Computed values

slab of Si(111) whose top-layer atoms are each capped with one F, etch step (*Si)3SiF + HCl(g) → (*Si)2SiClF + *SiH (HCl breaking the Si-Si back bond), 1.15 nm² cell; r2SCAN+rVV10 (remark: not checked against measurements); adsorption energy before reaction (negative if bound) -0.11 eV; reaction energy (from the separated reactants to the product) -0.18 eV
Cl-covered pseudomorphic Si0.5Ge0.5(001)-2×1 with the in-plane lattice of Si, film strain −2.0%, reaction SiH4(g) + Cl* → H* + SiH3Cl(g) (exchange with a surface group; the two bonds swap partners) at a surface Si atom, 2.36 nm² cell; rev-vdW-DF2//r2SCAN+rVV10 (remark: not checked against measurements; one random arrangement of the alloy); adsorption energy before reaction (negative if bound) -0.13 eV; reaction energy (from the separated reactants to the separated products) 0.01 eV; reaction energy (from the separated reactants to the adsorbed products, before desorption) -0.03 eV; desorption energy of the gaseous product 0.03 eV
clean (111) surface of copper, etch step CH3Cl(g) → CH3 (on 3 Cu) + Cl (on 3 Cu) (CH3Cl breaking its C-Cl bond), 0.88 nm² cell; r2SCAN+rVV10 (remark: not checked against measurements); adsorption energy before reaction (negative if bound) -0.44 eV; reaction energy (from the separated reactants to the product) -1.64 eV
clean Ge(001)-2×1, reaction Ge2H6(g) → GeH3* + GeH3* (dissociative adsorption; the two halves go to facing atoms of two dimer rows) at whichever two nearby dimer atoms give the lowest path (bare Ge and bare Ge), 2.56 nm² cell; rev-vdW-DF2//r2SCAN+rVV10 (remark: not checked against measurements); adsorption energy before reaction (negative if bound) -0.50 eV; reaction energy (from the separated reactants to the product) -1.24 eV; reaction energy (from the separated reactants to the product, at the best site found) -1.61 eV
bare GaAs(110), reaction HfCl4 → HfCl3* + Cl* (dissociative adsorption), 1.35 nm² cell; HSE06-D3(BJ)//r2SCAN+rVV10 (remark: not checked against measurements); adsorption energy before reaction (negative if bound) -1.52 eV; reaction energy (from the separated reactants to the product) -1.18 eV
α-cristobalite SiO2(101) with 4.9 Q3 silanols (single Si-OH) per nm², reaction O-H* + BBr3 → O-BBr2* + HBr (first ligand exchange), 1.63 nm² cell; RPBE//r2SCAN+rVV10 (remark: not checked against measurements); adsorption energy before reaction (negative if bound) 0.15 eV; reaction energy (from the separated reactants to the separated products) -0.27 eV; reaction energy (from the separated reactants to the separated products, at the best site found) -0.30 eV; reaction energy (from the separated reactants to the adsorbed products, before desorption) -0.27 eV; desorption energy of the gaseous product 0.00 eV
clean AlN(10-10), reaction Ga(C2H5)3(g) → Ga(C2H5)2* + C2H5* (dissociative adsorption; Ga(C2H5)2 goes to the N atom and C2H5 to the Al atom) at two bonded surface atoms (bare Al and bare N), 1.23 nm² cell; ωB97M-V//r2SCAN+rVV10 (remark: not checked against measurements); adsorption energy before reaction (negative if bound) -2.72 eV; reaction energy (from the separated reactants to the product) -3.00 eV
β-Si3N4(0001) with 6.0 NH2 and 6.0 NH per nm², reaction N-BCl2* + N2H4 → N-BCl(NHNH2)* + HCl (co-reactant's ligand exchange; following N-H* + BCl3 → N-BCl2* + HCl; the grafted B is bonded to one NH of the surface), 1.50 nm² cell; RPBE//r2SCAN+rVV10 (remark: not checked against measurements); adsorption energy before reaction (negative if bound) -0.39 eV; reaction energy (from the separated reactants to the separated products) 0.00 eV; reaction energy (from the separated reactants to the adsorbed products, before desorption) -0.09 eV; desorption energy of the gaseous product 0.09 eV
fluorine-passivated wurtzite ZnO(10-10) with 11.9 fluorine atoms per nm², ligand transfer F* + Zn(CH3)2 → CH3* + ZnF(CH3), which hands CH3 to a top Zn atom (originally bonded to 4 F and 1 O), 1.34 nm² cell; HSE06-D3(BJ)//r2SCAN+rVV10 (remark: not checked against measurements; the surface is metastable, as it has a lower form); adsorption energy before reaction (negative if bound) -0.52 eV; reaction energy (from the separated reactants to the separated products, in the surface's lowest form found) 0.37 eV
Cl-covered Ge(001)-2×1, reaction GeH4(g) + Cl* → H* + GeH3Cl(g) (exchange with a surface group; the two bonds swap partners) at a surface Sn atom next to Ge, 2.56 nm² cell; rev-vdW-DF2//r2SCAN+rVV10 (remark: not checked against measurements); adsorption energy before reaction (negative if bound) -0.13 eV; reaction energy (from the separated reactants to the separated products) 0.20 eV; reaction energy (from the separated reactants to the adsorbed products, before desorption) 0.07 eV; desorption energy of the gaseous product 0.12 eV
clean monoclinic HfO2(001) surface, etch step CCl4(g) → CCl3 (near the surface, with no covalent bond to it) + Cl (on 2 Hf), where the CCl3 is held as a cation (CCl4 breaking its C-Cl bond), 1.06 nm² cell; rev-vdW-DF2//r2SCAN+rVV10 (remark: not checked against measurements; the surface is metastable, as it has a lower form); adsorption energy before reaction (negative if bound) -0.50 eV
F-covered amorphous Al2O3 (7.2 F atoms/nm²), ligand transfer F* + SiHCl(CH3)2 → Cl* + SiHF(CH3)2, which hands Cl to a top Al atom (originally bonded to 2 O and 2 F), 1.11 nm² cell; ωB97M-V//r2SCAN+rVV10 (remark: not checked against measurements; one patch of a glass that a learned potential made; the surface is metastable, as it has a lower form); adsorption energy before reaction (negative if bound) -0.92 eV; reaction energy (from the separated reactants to the separated products) -0.17 eV; reaction energy (from the separated reactants to the adsorbed products, before desorption) -0.59 eV; desorption energy of the gaseous product 0.42 eV
H-covered In0.5Ga0.5P(001)-2×2, reaction H(g) + H* → H2(g) (abstraction by a radical) at a surface P atom, one H on each dimer, 1.28 nm² cell; r2SCAN+rVV10 (remark: not checked against measurements; an electron probably moves on adsorption; one random arrangement of the alloy; the surface has already gained unpaired spins); adsorption energy before reaction (negative if bound) -0.82 eV